Calculated properties

Sn<sub>15</sub>HfTe<sub>16</sub> (No. 166) by r2SCAN+rVV10 -> formation energy -0.27 eV per atom
AuBiTe (No. 12) by r2SCAN+rVV10 -> V/N 29.2 A^3/atom
Ga<sub>2</sub>La (No. 191), non-spin-polarized by r2SCAN -> ρ<sub>calc</sub> 6.44 g/cm3, atomisation energy per atom 4.02 eV per atom, total density of states (TDOS) at E<sub>F</sub> 0.454 per eV per atom
SnSc<sub>5</sub>S<sub>4</sub> (No. 12), (101) face by r2SCAN -> adsorption energy of intact NH<sub>3</sub> (r²SCAN) -0.98 eV